Simulation summary

TlCu3O2 (P-3m1) | DFT-PBEsol (remark: doubtful: it relaxed to a cell whose proportions differ from the given one's by over 8%) | hole mass (harmonic mean over directions): 1.107 m_e | shear modulus (Hill average): 8.06 GPa | Young's modulus (Hill average): 22.20 GPa | elastic constant C11: 58.13 GPa | elastic constant C12: 37.41 GPa
Be4CdSSe4 (Imm2) | r²SCAN+D3(BJ) | hole mass (harmonic mean over directions): 0.438 m_e
Ga2Se2S (Cm) | r²SCAN+D3(BJ) | hole mass (harmonic mean over directions): 0.582 m_e | highest zone-centre vibration of the computed cell: 355.1 cm⁻¹ | energy of mixing from Ga2S3 and Ga2Se3 in the Cmc21 structure: 12.14 meV/atom
MgZn3W4O16 (P2) | DFT-PBEsol (remark: doubtful) | hole mass (harmonic mean over directions): 2.785 m_e
RbAsTe2 (R3m) | TPSS | hole mass (harmonic mean over directions): 0.788 m_e
Ga3BP4 (P-4m2) | TM | hole mass (harmonic mean over directions): 0.248 m_e
Pb6HgSTe6 (R3m) | r²SCAN-L | hole mass (harmonic mean over directions): 0.434 m_e
BaCu2SnS3Se (P1) | DFT-PBEsol | hole mass (harmonic mean over directions): 0.349 m_e | highest zone-centre vibration of the computed cell: 366.6 cm⁻¹
Pb4SSeTe2 (R3m) | DFT-PBEsol | hole mass (harmonic mean over directions): 0.109 m_e | shear modulus (Hill average): 28.71 GPa | Young's modulus (Hill average): 72.33 GPa | elastic constant C11: 87.02 GPa | elastic constant C12: 25.48 GPa
Ag2Sc4BiAsSe4 (C222) | DFT-PBEsol (remark: doubtful) | hole mass (harmonic mean over directions): 3.815 m_e
BeZnS2 (Pmn21) | DFT (r2SCAN) | hole mass (harmonic mean over directions): 0.734 m_e | highest zone-centre vibration of the computed cell: 583.7 cm⁻¹
Sr2SnPbBr8 (C2/m) | r²SCAN+rVV10 | hole mass (harmonic mean over directions): 1.141 m_e | highest zone-centre vibration of the computed cell: 164.9 cm⁻¹ | energy of mixing from SrSnBr4 and SrPbBr4 in the P2/m structure: 0.082 meV/atom
Cs4Au2SbP (Amm2) | DFT (r2SCAN) | hole mass (harmonic mean over directions): 1.035 m_e | highest zone-centre vibration of the computed cell: 299.5 cm⁻¹ | energy of mixing from Cs2AuSb and Cs2AuP in the Cmcm structure: 0.057 meV/atom
Ga3AlBP5 (R3m) | TM | hole mass (harmonic mean over directions): 0.269 m_e
AgBSe2 (I-42d) | MS-PBEl (remark: doubtful) | hole mass (harmonic mean over directions): 0.656 m_e
HIrSSe (R3m) | DFT-PBEsol | hole mass (harmonic mean over directions): 1.024 m_e | shear modulus (Hill average): 19.19 GPa | Young's modulus (Hill average): 51.50 GPa | elastic constant C11: 163.1 GPa | elastic constant C12: 56.52 GPa
RbBeAs (P-6m2) | DFT-PBEsol (remark: doubtful) | hole mass (harmonic mean over directions): 0.372 m_e
ScGe2SbSe4S (Cm) | DFT-PBEsol | hole mass (harmonic mean over directions): 0.138 m_e | highest zone-centre vibration of the computed cell: 280.4 cm⁻¹
Ca4ZnO5 (I4) | vdW-DF3-opt1 (remark: doubtful) | hole mass (harmonic mean over directions): 2.173 m_e
Ga4AlSb4As (I-4m2) | DFT (LDA) (remark: doubtful: the gap is so narrow that the bands may be inverted) | hole mass (harmonic mean over directions): 0.052 m_e
MgSiO3 (R32) | DFT (r2SCAN) | hole mass (harmonic mean over directions): 2.805 m_e
Cd2BeZnS3Se (Pm) | mBEEF | hole mass (harmonic mean over directions): 0.474 m_e | energy of mixing from Cd2Zn2S3Se and Cd2Be2S3Se in the Amm2 structure: 13.55 meV/atom
Ba2LaAsO6 (C2/m) | DFT-PBEsol (remark: doubtful) | hole mass (harmonic mean over directions): 1.664 m_e
Sc4Cu4O4SSe3 (P4mm) | DFT (r2SCAN) (remark: doubtful) | hole mass (harmonic mean over directions): 0.663 m_e